Calculated properties

interface of InSb with CdMgTe (Cd content 62.5%) grown on Cd₀.₆₂₅Mg₀.₃₇₅Te(110) by HSE06 with spin–orbit coupling => band offset VBM(InSb) − VBM(Cd₀.₆₂₅Mg₀.₃₇₅Te) 1.047 eV, theoretical band gap E_g of InSb 0.097 eV, theoretical band gap E_g of Cd₀.₆₂₅Mg₀.₃₇₅Te 1.856 eV